trigonal Sn4ZrS9Te (P3m1) by r2SCAN -> near-Fermi-level density of states (DOS, window half-width ≈ 0.4 eV) 0.143 states/eV per atom
orthorhombic ZrTi2Pd3Zn6 (Imm2) by r2SCAN -> near-Fermi-level density of states (DOS, window half-width ≈ 0.4 eV) 0.446 states/eV per atom, maximum phonon frequency at Γ (simulation cell) 260.8 cm^-1, ΔH_mix relative to TiPdZn2 (F-43m) and ZrPdZn2 (F-43m) 2.227 meV per atom
tetragonal Sc4Zr2In2ON (I4/mmm) by HSE06 -> near-Fermi-level density of states (DOS, window half-width ≈ 0.4 eV) 0.527 states/eV per atom, VRH shear modulus G 63.03 GPa, Young's modulus (Voigt–Reuss–Hill average) 160.9 GPa, maximum phonon frequency at Γ (simulation cell) 522.5 cm^-1, ΔH_mix relative to Sc2ZrInO (P4/mmm) and Sc2ZrInN (P4/mmm) -0.147 meV per atom, polycrystalline Poisson's ratio ν (Hill average) 0.277
tetragonal Sc3CoPt2 (P4/mmm) by HSE06 -> near-Fermi-level density of states (DOS, window half-width ≈ 0.4 eV) 0.364 states/eV per atom, spin polarization ratio near the Fermi energy 28.58 %, maximum local spin moment 1.688 μB
Hf3Pd2 (I4/mmm) by BLYP -> near-Fermi-level density of states (DOS, window half-width ≈ 0.4 eV) 0.859 states/eV per atom
FeGaGe (P4/nmm) by LDA -> near-Fermi-level density of states (DOS, window half-width ≈ 0.4 eV) 0.603 states/eV per atom
orthorhombic Ta2TiCN2 (Ama2) by r²SCAN+rVV10 -> near-Fermi-level density of states (DOS, window half-width ≈ 0.4 eV) 0.378 states/eV per atom
trigonal Hg3Ga3S3Te2Se (P31m) by mTASK -> near-Fermi-level density of states (DOS, window half-width ≈ 0.4 eV) 0.188 states/eV per atom